Calculated properties

formula; case; functional; remark; result
interfacial Ti in the Ir(111)/N-TiN(111) coincidence interface (N-terminated TiN); one impurity atom per 1.02 nm², near-coincidence match of 16:13 surface cells, in-plane rotation 13.9°, misfit accommodated by straining TiN 0.8% and 0.8%; RPBE; "not checked against measurements; an idealized interface, with no sites tried inside the TiN"; minimum segregation energy over all sites, relative to a substitutional site in bulk Ir (negative if bound) -1.20 eV
(001)-oriented polar orthorhombic HfO2 (space group Pca2_1) between short-circuited (110)-oriented tungsten electrodes; 8 cation planes thick, bcc W strained to fit the film, abrupt single-domain model, polarization counted from cubic fluorite, with 1/2 O removed for each outermost cation at its top interface, polarized toward the top interface, planes counted from the interface that the polarization points away from; r²SCAN+rVV10; not checked against measurements; "plane-resolved DOS at E = EF in cation plane no. 7 0.027 per eV per cation; plane-resolved DOS at E = EF in cation plane no. 8 0.31 per eV per cation"